Simulation summary

With B3LYP, we obtain for Ag_Si in Ge1 O4 Si1 [Cmmm, #65] (1 in 4) a theoretical width of the largest electronic gap close to EF of 1.730 eV and a theoretical HOMO-LUMO energy gap ΔEHL of 0.000 eV.